Calculated properties

trigonal silicon dioxide [P3₁21], α-quartz structure, in tension along [0001], other stresses relaxed
functional: r2SCAN meta-GGA
Si-O bond length (most elongated bond of this type) under a tensile strain of 25%: 1.655 Å
Si-O bond length (most elongated bond of this type) under a tensile strain of 27.5%: 1.665 Å
Si-O bond length (most elongated bond of this type) under a tensile strain of 30%: 1.673 Å
Si-O bond length (most elongated bond of this type) under a tensile strain of 32.5%: 1.686 Å
Si-O bond length (most elongated bond of this type) under a tensile strain of 35%: 1.695 Å
Si-O bond length (most elongated bond of this type) under a tensile strain of 37.5%: 1.710 Å